## PrBr3(10-10) [P6_3/m] on an InP(110) [F-43m] substrate
r2SCAN+rVV10 with HSE06 band edges results
remark: 4f levels left out
valence offset (film less substrate): -2.14 eV
conduction offset (film less substrate): 0.787 eV

## Zn2SnO4(101) [Imma] [spinel (111)] with a Tb(0001) [P6_3/mmc] overlayer
r2SCAN+rVV10 with HSE06 band edges results
remark: this method failed a lab check: a barrier's change between two metals on one substrate; 4f levels left out
electron barrier: -0.456 eV
hole barrier: 3.27 eV